DFT results

When Gd₃BiO₄Br₄ in Amm2, orthorhombic is calculated with HSE06, the computed smallest direct gap is 4.87 eV and the computed Eg^SOC is 4.36 eV.
When La₈ZnGa₂ in C2/m, monoclinic is calculated with r2SCAN, the bandwidth of hyperbolic dispersion is 0.00 eV and the ⟨ε2^inter⟩ (800–2500 nm) is 52.
We ran r2SCAN+rVV10 on TlHgIBr₂ in P2₁/m, monoclinic and found that its electron effective mass at 11° from the a axis is 0.75 m0, its me* along b is 1.6 m0 and its electron effective mass at 11° from the normal to the ab plane is 3.0 m0.
We ran r2SCAN on Y₂ZnAl₂ in C2/m, monoclinic and found that its 46 component of the elastic stiffness tensor in Voigt notation is 0.4 GPa.
We ran r2SCAN on K₅Tl₃O in Cmcm, orthorhombic and found that its shortest K–O bond length is 2.50 angstrom and its dNN(Tl–Tl) is 3.03 angstrom.
When Y2MnPt3Si4 in P-4m2 is calculated with r2SCAN, the Mn spin moment magnitude (with SOC) is 3.46 μ_B.
We ran r2SCAN+rVV10 on RbK₂TlBr₆ in R3, rhombohedral and found that its electron occupation of the 4p subshell per rubidium atom is 6.0, its occupied Rb 4p band centre relative to the VBM is -8.85 eV, its electron occupation of the 3p subshell per potassium atom is 6.0, its occupied K 3p band centre relative to the VBM is -11.60 eV, its electron occupation of the 6s subshell per thallium atom is 1.1 and its occupied Tl 6s band centre relative to the VBM is -5.04 eV.
When Rb₃ZnF₇ in P4/mbm, tetragonal is calculated with HSE06, the computed smallest direct gap is 0.34 eV.